Calculated properties

Formula; System; Method; Remark; Result
H-covered Si(001)-2×1; "reaction Si2H6(g) + H* → SiH3* + SiH4(g) (exchange with a surface group; the molecule's Si atom gives one of its own H atoms to the leaving group, and takes the surface's) at a surface Si atom, 2.36 nm² cell"; ωB97M-V//r2SCAN+rVV10; not checked against measurements; "pre-reaction adsorption energy, negative when bound -0.49 eV; energy of the separated products relative to the separated reactants -0.33 eV; reaction energy from separated reactants to adsorbed products, before desorption -0.53 eV; desorption energy of the volatile product 0.20 eV"
α-cristobalite SiO2(101) with 4.9 single silanols per nm²; "reaction O-AlCl2* + NH3 → O-AlCl(NH2)* + HCl (co-reactant's ligand exchange; following O-H* + AlCl3 → O-AlCl2* + HCl; the grafted Al is bonded to one O and one OH of the surface), 1.63 nm² cell"; rev-vdW-DF2//r2SCAN+rVV10; not checked against measurements; "pre-reaction adsorption energy, negative when bound -0.86 eV; energy of the separated products relative to the separated reactants 0.67 eV"